{"formula": "TaRh", "sg": "P4/nmm", "case": "neutral missing rhodium atom (VRh), 32-atom cell, Rh-rich growth conditions", "xc": "MACE-MPA-0 (machine-learned potential)", "formation energy E_f [eV]": 2.00}
{"formula": "K₂LiAlH₆", "sg": "Fm-3m", "case": "neutral missing hydrogen atom (VH), pure-element reservoirs, 40-atom supercell", "xc": "LDA", "remark": "doubtful: it includes the strain energy of another functional's geometry", "formation energy E_f [eV]": 1.60}
{"formula": "V₆MoAl", "sg": "Pm-3", "case": "neutral missing molybdenum atom (Va_Mo), pure-element reservoirs, 32-atom supercell", "xc": "mBEEF", "remark": "doubtful: it includes the strain energy of another functional's geometry", "formation energy E_f [eV]": 2.90}
{"formula": "Cu₃PS₄ (copper thiophosphate)", "sg": "P-43m", "case": "neutral missing phosphorus atom (VP), pure-element reservoirs, 32-atom supercell", "xc": "PET-OMAD-S (machine-learned potential)", "formation energy E_f [eV]": 2.80}
{"formula": "Sc4C2SbTe", "sg": "P-6m2", "case": "neutral Te vacancy, 32-atom cell, from the pure elements", "xc": "MACE-MPA-0 (machine-learned potential)", "formation energy E_f [eV]": 1.84}
{"formula": "Y8GeP3Te4", "sg": "R-3m", "case": "neutral Y vacancy (next to 1 Ge, 2 P and 3 Te), 32-atom cell, from the pure elements", "xc": "PET-OMat-S (machine-learned potential)", "formation energy E_f [eV]": 3.22}
{"formula": "NbPdGe", "sg": "P-62m", "case": "neutral germanium antisite on the palladium site (GePd), pure-element reservoirs, 27-atom supercell", "xc": "TM", "remark": "doubtful: it includes the strain energy of another functional's geometry", "formation energy E_f [eV]": 1.34}
{"formula": "ordered Mg₀.₄Hg₀.₂Zn₀.₄Se", "sg": "Cm", "case": "neutral missing zinc atom (VZn) (site 1 of 2), pure-element reservoirs, 30-atom supercell", "xc": "r²SCAN+D4", "formation energy E_f [eV]": 3.87}
{"formula": "CaAg₄P₂", "sg": "Cmmm", "case": "neutral missing silver atom (VAg) (12-fold site), pure-element reservoirs, 35-atom supercell", "xc": "HSE06", "remark": "doubtful: it includes the strain energy of another functional's geometry", "formation energy E_f [eV]": 0.33}
{"formula": "Ag₂Cu₃In", "sg": "P3m1", "case": "neutral missing copper atom (VCu) (site 3 of 6), pure-element reservoirs, 48-atom supercell", "xc": "r²SCAN+D3(BJ)", "formation energy E_f [eV]": 0.68}
{"formula": "ordered Ge₀.₆₂₅Si₀.₃₇₅", "sg": "Pm", "case": "neutral missing silicon atom (VSi) (site 2 of 3), 32-atom cell, Ge-rich growth conditions", "xc": "HSE06", "remark": "doubtful: it includes the strain energy of another functional's geometry", "formation energy E_f [eV]": 3.47}
{"formula": "TaRhCu₄", "sg": "F-43m", "case": "neutral hydrogen at an interstitial site (Hᵢ), pure-element reservoirs, 24-atom supercell", "xc": "r2SCAN", "formation energy E_f [eV]": 0.37}
{"formula": "Ga₆AlN₇", "sg": "Cm", "case": "neutral missing nitrogen atom (VN) (site 1 of 7), pure-element reservoirs, 28-atom supercell", "xc": "MACE-MPA-0 (machine-learned potential)", "formation energy E_f [eV]": 3.35}
{"formula": "PbBPO₅ (lead borophosphate)", "sg": "P3₁21", "case": "neutral lithium at an interstitial site (Liᵢ), pure-element reservoirs, 24-atom supercell", "xc": "r²SCAN+rVV10", "formation energy E_f [eV]": 0.62}
{"formula": "ordered InSe₀.₇₅S₀.₂₅", "case": "neutral missing indium atom (VIn) (site 8 of 8) in a sheet, pure-element reservoirs, 32-atom supercell", "xc": "PBEsol+D3", "remark": "doubtful: it includes the strain energy of another functional's geometry", "formation energy E_f [eV]": 2.47}
{"formula": "NbPd₉Al₂", "sg": "P4/mmm", "case": "neutral missing palladium atom (VPd) (site 2 of 4), pure-element reservoirs, 48-atom supercell", "xc": "PBEsol", "formation energy E_f [eV]": 1.82}
{"formula": "YRh3P", "sg": "I4mm", "case": "neutral P interstitial, 25-atom cell, from the pure elements", "xc": "r2SCAN", "formation energy E_f [eV]": 0.40}
{"formula": "Mg3Ag2Ga4Al2", "sg": "P-3m1", "case": "neutral Ga vacancy (10-fold site), 44-atom cell, from the pure elements", "xc": "PBEsol", "remark": "doubtful", "formation energy E_f [eV]": 0.30}
{"formula": "Nb₁₀Si₆C", "sg": "P-31m", "case": "neutral silicon antisite on the niobium site (SiNb) (site 1 of 3), pure-element reservoirs, 34-atom supercell", "xc": "rMS-RPBEl", "remark": "doubtful: it includes the strain energy of another functional's geometry", "formation energy E_f [eV]": 1.62}
{"formula": "Nb₃Ru₅Co₂Ag₂", "sg": "Pm", "case": "neutral silver antisite on the ruthenium site (AgRu) (next to 2 Co, 4 Nb and 6 Ru), pure-element reservoirs, 24-atom supercell", "xc": "r2SCAN", "remark": "doubtful", "formation energy E_f [eV]": 1.33}
{"formula": "Nb₃WMo₂", "sg": "Cmmm", "case": "neutral niobium antisite on the molybdenum site (NbMo), pure-element reservoirs, 24-atom supercell", "xc": "BEEF-vdW", "remark": "doubtful: it includes the strain energy of another functional's geometry", "formation energy E_f [eV]": 0.28}
{"formula": "BaInGe", "sg": "P3m1", "case": "neutral C interstitial, 27-atom cell, from the pure elements", "xc": "PET-OMat-S (machine-learned potential)", "formation energy E_f [eV]": 2.26}
{"formula": "RbAg₃Se₂", "sg": "C2/m", "case": "neutral selenium self-interstitial (Seᵢ), pure-element reservoirs, 36-atom supercell", "xc": "PET-OMAD-S+D3(BJ) (machine-learned potential)", "remark": "doubtful", "formation energy E_f [eV]": 1.40}
{"formula": "ZnGa₂S₂Te₂", "sg": "P1", "case": "neutral gallium antisite on the zinc site (GaZn), pure-element reservoirs, 35-atom supercell", "xc": "PBEsol", "formation energy E_f [eV]": 1.13}
{"formula": "MnFeAl12", "sg": "Amm2", "case": "neutral H interstitial, 28-atom cell, from the pure elements", "xc": "BEEF-vdW", "remark": "doubtful: it includes the strain energy of another functional's geometry", "formation energy E_f [eV]": 0.62}
{"formula": "Ti₅Pt₄NiGe₅", "sg": "Cm", "case": "neutral missing germanium atom (VGe) (site 2 of 5), pure-element reservoirs, 45-atom supercell", "xc": "r²SCAN+rVV10", "formation energy E_f [eV]": 4.34}
{"formula": "GaAl₆As₇", "sg": "I-4m2", "case": "neutral hydrogen at an interstitial site (Hᵢ), pure-element reservoirs, 28-atom supercell", "xc": "PET-OMat-S (machine-learned potential)", "formation energy E_f [eV]": 1.52}
{"formula": "VWGeSi3", "sg": "Amm2", "case": "neutral Ge-on-Si antisite (next to 3 Ge, 2 Si, 2 V and 3 W), 36-atom cell, from the pure elements", "xc": "r2SCAN", "formation energy E_f [eV]": 0.64}
{"formula": "In₅GaP₂Sb₄", "sg": "Pmm2", "case": "neutral gallium self-interstitial (Gaᵢ), pure-element reservoirs, 24-atom supercell", "xc": "PBEsol", "remark": "doubtful", "formation energy E_f [eV]": 1.03}
{"formula": "Pt11In5", "sg": "P2/m", "case": "neutral Pt vacancy (site 1 of 7), 32-atom cell, Pt-rich", "xc": "r²SCAN+SOC", "remark": "doubtful: it includes the strain energy of another functional's geometry", "formation energy E_f [eV]": 1.24}
{"formula": "InGaAl₄P₆", "sg": "P3m1", "case": "neutral aluminum antisite on the indium site (AlIn), pure-element reservoirs, 48-atom supercell", "xc": "HSE06", "remark": "doubtful: it includes the strain energy of another functional's geometry", "formation energy E_f [eV]": -1.06}
{"formula": "KYIn₂I₆", "sg": "R3", "case": "neutral missing indium atom (VIn) (site 2 of 2), pure-element reservoirs, 30-atom supercell", "xc": "r2SCAN", "formation energy E_f [eV]": 0.97}